Q: What does HSE06 ΔSCF on r²SCAN+rVV10 geometries give for a C atom (bonded to 2 H, C and S) of intact adsorbed BuSH on fluorinated monoclinic HfO2(-111), with 18.3 F per nm² (coverage 0.76 per nm²) (remark: not checked against measurements; the surface is metastable, as it has a lower form; a bond of the surface opens)?
A: The core-level C 1s binding-energy shift (relative to C bonded to 2 H, C and S in gaseous BuSH) is 0.01 eV.

Q: What does r²SCAN ΔSCF on r²SCAN+rVV10 geometries give for a C atom (bonded to H, 2 C and Zr; one of 5 alike) of intact adsorbed ZrCp(NMe2)3 on dried amorphous SiO2 substrate with exposed, strained silicon sites and 1.4 × 10¹⁴ free OH groups per cm² (coverage 0.69 per nm²) (remark: not checked against measurements; one small patch, and a learned potential made the glass; the surface is metastable, as it has a lower form; partly dissociated, with a bond stretched by over 18%; at best metastable, as a reacted form is lower)?
A: The ΔEB(C 1s) relative to C(H, 2 C, Zr) in gaseous ZrCp(NMe2)3 is 1.34 eV, the initial-state part of the C 1s shift (relative to C bonded to H, 2 C and Zr in gaseous ZrCp(NMe2)3) is 1.91 eV and the final-state (screening) part of the C 1s shift (relative to C bonded to H, 2 C and Zr in gaseous ZrCp(NMe2)3) is -0.57 eV.